DFT results

Formula & Symmetry & System & Method & Result & lab value \\
\hline
FeCo3 & Fm-3m & - & r²SCAN & mean atomic volume 11.2 Å³ per atom & - \\
Ba4ZrO6 & R-3c & - & r2SCAN with independent particles and HSE06's gap & Abbe number V$_{d}$ 32.8; polarization anisotropy of the absorption onset 0.01 eV; high-frequency dielectric constant ε$_{∞}$ in the independent-particle approximation 3.88; theoretical maximum solar cell efficiency for a film 500 nm thick 0.0 %; abs. coeff. (589 nm) 0.00 per μm & - \\
wolframite-type zinc molybdate & - & - & r2SCANh & net spin moment 0.00 μB/atom & - \\
orthorhombic Sr$_{2}$Ti$_{5}$O$_{12}$ & No. 38 & - & r2SCAN, of the electrons alone, at long wavelengths & optical birefringence 0.047; n 2.344 & - \\
ferric vanadate-II & - & - & r2SCAN+U & formation energy -2.07 eV atom⁻¹ & FeVO4 (P-1): formation enthalpy = -2.0072 eV/atom (298 K) \\
monoclinic Na$_{4}$MgAlAs$_{3}$ & No. 14 & - & r²SCAN & formation energy -0.70 eV atom⁻¹ & - \\
cubic Co$_{4}$B$_{6}$O$_{13}$ & No. 217 & - & r2SCAN+U & highest magnetic moment on any atom 2.52 μB; J$_{s}$ 0.00 T; energy change from FM to the most stable non-FM ordering -13 meV per magnetic atom & - \\
Mg6MnO8 & Fm-3m & - & HSE06 & formation energy -2.62 eV atom⁻¹ & - \\
La6Ni6P17 & I-43m & - & r²SCAN & elastic shear modulus 64 GPa; Young's modulus E 160 GPa & - \\
Mo4P3Te2 & R3m & - & r2SCAN+D4 & elastic shear modulus 53 GPa; Young's modulus E 131 GPa & - \\
CmO2 & Fm-3m & (111) surface & r²SCAN & WF 5.74 eV & - \\
tetragonal Sc$_{2}$IrO$_{6}$ & No. 136 & - & r²SCAN & bulk modulus B 195 GPa & - \\